First-principles data

Within r2SCAN+rVV10, a 5-atom Co cluster on θ-TaN(0001), with a full layer of NH in the places of the next N (unreacted with the surface) (remark: this method missed its lab check; rests on an intact structure that is metastable against reacting with the surface; the program warned about an electronic state; the slab's magnetism may be an artefact; an idealized termination; the flat form isn't level) is found to have an energy of the heaped or upright form less the flat-lying form of -2.27 eV.
Within B3LYP-D4/C-PCM, HF-mediated Ga–P bond scission in the GaP model cluster Ga(OH)2(H2O)-PH2 in water (pathway with the entering group first bound to the metal, at 1 M etchant with 2 more explicit waters) (remark: this method missed its lab check; the metal has fewer neighbors than in many solids, so may react far more easily than its film; the metal may hold too few waters; ωB97M-V's barriers on metals are below measured ones) is found to have a rise in G at 25 °C evaluated between the same two points as the ωB97M-V barrier of 56.8 kJ mol⁻¹.
Within rev-vdW-DF2//r2SCAN+rVV10, the reaction HfCp2Me2 → Hf(C5H5)2Me* + Me* (with further changes of bonds; HfCp2Me2 = bis(cyclopentadienyl)dimethylhafnium) on bare C54-phase TiSi2(001) (A = 1.57 nm² per cell) (remark: r2SCAN+rVV10 missed its lab check on barriers; a lower path may exist; a lower, reacted state exists; the slab has a lower form) is found to have an activation energy Ea referenced to the adsorbed state of 0.59 eV.
Within B2GP-PLYP-D3(BJ)//ωB97X-D3(BJ), the gas-phase dissociative electron attachment e⁻ + Mo(MeCp) → Mo + MeCp⁻ (remark: not checked against measurements) is found to have a thermochemical threshold at 0 K of 0.72 eV.